Simulation summary

* CaBi₂S₄, neutral vacant S site (6-fold site) in a sheet, 28-atom host supercell: LDA (remark: doubtful) electron affinity χ 5.29 eV